Calculations on In1 Lu2 Ni2 (space group Cmmm, orthorhombic) (with the a axis shorter than b) with DFT (PBEsol) (remark: not checked against measurements) yield a ρ₀λ product along a (constant mean free path approximation) of 9.53 ×10⁻¹⁶ Ω m², a product of bulk resistivity and electron mean free path for current along b, with constant mean free path of 27.3 ×10⁻¹⁶ Ω m², a resistivity–mean free path product for transport along c, constant-λ approximation of 11.4 ×10⁻¹⁶ Ω m² and a directionally averaged resistivity–mean free path product, constant-λ approximation of 13.1 ×10⁻¹⁶ Ω m². Calculations on Ge4 La3 Rh4 (space group Immm, orthorhombic) (r2SCAN structure, axes a < b < c) with r²SCAN with spin–orbit coupling yield a ρ₀λ product along a (constant mean free path approximation) of 16.7 ×10⁻¹⁶ Ω m², a product of bulk resistivity and electron mean free path for current along b, with constant mean free path of 20.8 ×10⁻¹⁶ Ω m², a resistivity–mean free path product for transport along c, constant-λ approximation of 52.0 ×10⁻¹⁶ Ω m² and a constant-mean-free-path ρλ (harmonic mean over the three principal axes) of 23.6 ×10⁻¹⁶ Ω m². Calculations on α-tungsten monoboride (space group I4_1/amd, tetragonal) with TASK (remark: not checked against measurements) yield a ρ₀λ product along a (constant mean free path approximation) of 9.30 ×10⁻¹⁶ Ω m², a resistivity–mean free path product for transport along c, constant-λ approximation of 14.4 ×10⁻¹⁶ Ω m² and a directionally averaged resistivity–mean free path product, constant-λ approximation of 10.5 ×10⁻¹⁶ Ω m².